Computed values

[PBEsol] Fe5 Pt3 (space group No. 123): density of states within about 0.2 eV of the Fermi energy = 1.036 states/eV per atom, spin polarization P close to the Fermi level = -49.20 %, largest local spin magnetic moment μ_spin = 2.714 μB
[PET-OMat-S (machine-learned potential)] Ag1 Al1 Li1 S4 Sc1 (space group No. 82): E_form = -1.20 eV per atom
[HSE06+D3] germyl chloride (GeH3Cl) (space group No. 36), pressurized to 1 GPa: calculated VBM–CBM gap = 6.04 eV
[LDA] ordered Rb0.5K2.5As (space group No. 156): E_form = -0.38 eV per atom
[PET-OMat-S (machine-learned potential)] caesium hexachloroniobate(V) (CsNbCl6) (space group No. 216): E_form = -1.71 eV per atom
[vdW-DF] Al1 Co1 Rh1 (space group No. 69): magnetic moment = 0.58 μ_B/atom
[MACE-MPA-0 (machine-learned potential)] Cd1 Ge1 Na2 Se3 Te1 (space group No. 8): modulus of rigidity (Hill average) = 7.29 GPa, E_VRH = 19.42 GPa, polycrystalline Poisson's ratio ν (Hill average) = 0.332, longitudinal acoustic velocity (polycrystalline average) = 2.623 km s⁻¹, S-wave velocity of the polycrystalline material = 1.315 km s⁻¹, Debye characteristic temperature from elastic data = 142.4 K
[AM05] dichromium boride (Cr2B) (space group No. 70) (remark: doubtful: the average over energy may be far from the value at the Fermi level itself, and can even change the other way): density of states within about 0.4 eV of the Fermi energy = 0.828 states/eV per atom
[r2SCAN+D3(BJ)] ordered In0.75Ga0.25Te0.25Se0.75 (space group No. 6), Pm chemical order, 33% hetero-pairs (remark: doubtful: it includes the strain energy of another functional's geometry): energy per atom referenced to the Pm-ordered phase with 39% unlike pairs = -1.536 meV/atom
[PBEsol] ordered MgS0.5Se0.5 (space group No. 15): E_form = -1.37 eV per atom
[r2SCAN] As1 O8 Sb1 Sr1 Zr1 (space group No. 8): average volume per atom = 15.6 Å3/atom
[HSE06] Te8 Ti1 W1 Zr2 (space group No. 12): calculated VBM–CBM gap = 0.00 eV
[r2SCAN] H6 Ir1 Rb3 (space group No. 225), pressurized to 3 GPa: calculated E_g (direct) = 3.876 eV
[vdW-DF2] Co2Ni2Cu (space group R3m): magnetic moment = 0.81 μ_B/atom
[PBEsol] HfTaC2 (space group R-3m), -3% biaxial strain in the (10-10) plane: average volume per atom = 11.0 Å3/atom
[MACE-MPA-0 (machine-learned potential)] Fe2 Hf2 In1 (space group No. 127): B_0 = 111 GPa